{"compound": "IrUGe2", "space_group": "Immm, no. 71", "method": "r2SCAN meta-GGA", "DOS(E_F) (with SOC) [per eV per atom]": 0.63}